cristobalite-like GeSe₂ (space group I4̄2d), point defect Cᵢ by HSE => distance from the C atom to its nearest neighbour, Se (charge +2) 1.79 Å, distance from the C atom to its nearest neighbour, Se (charge 0) 1.74 Å, distance from the C atom to its nearest neighbour, Se (charge -1) 1.80 Å, distance from the C atom to its nearest neighbour, Se (charge -2) 1.81 Å